Calculated properties

At the DFT (PBE) level, Sc4In3N7 (space group R-3m) (R-3m order with 43% unlike pairs) shows a formation enthalpy of -0.93 eV atom⁻¹.
According to DFT-LDA, MgTiAgTl (space group F-43m, No. 216) has a formation enthalpy of -0.02 eV atom⁻¹.
According to PBE+D3(BJ), B4N3P (space group P-6m2, No. 187) has a formation enthalpy of -0.26 eV atom⁻¹.
According to rev-vdW-DF2, B2NP (space group C2/m) has a formation enthalpy of -0.29 eV atom⁻¹.
At the DFT (PBE) level, SnSi5C6 (space group Cm, No. 8) (remark: doubtful: it includes the strain energy of another functional's geometry) shows a formation enthalpy of -0.02 eV atom⁻¹.
According to rSCAN, TlAlF4 (space group I4/mcm, No. 140) (remark: doubtful: it includes the strain energy of another functional's geometry) has a formation enthalpy of -3.25 eV atom⁻¹.
According to MACE-MPA-0 (machine-learned potential), La2O3 (space group R-3c) has a formation enthalpy of -3.56 eV atom⁻¹. In experiments on La2O3 (hexagonal, P-3m1), the formation enthalpy is -428.6 kcal/mol (298 K).
According to optB88-vdW, Hg2TeS (space group Ima2) (remark: doubtful: it includes the strain energy of another functional's geometry) has a formation enthalpy of 0.11 eV atom⁻¹.
At the DFT (PBEsol) level, ordered NiP0.5As0.5 (space group Amm2, No. 38) (ordered Amm2 structure with 61% unlike-atom pairs) shows a formation enthalpy of -0.39 eV atom⁻¹.
At the r2SCAN meta-GGA level, cubic Laves phase MgZn2 (R32 phase prior to relaxation) shows a formation enthalpy of -0.15 eV atom⁻¹. When MgZn2 (MgZn2 type (C14), P63/mmc) is measured, the formation enthalpy is -32.7 kJ/mol (298 K).
According to DFT (PBEsol), MnFe3Pt2Pd2 (space group Pmmm, No. 47) has a formation enthalpy of -0.05 eV atom⁻¹.
According to MACE-MPA-0 (machine-learned potential), LaPbAlSnO6 (space group F-43m, No. 216) has a formation enthalpy of -2.42 eV atom⁻¹.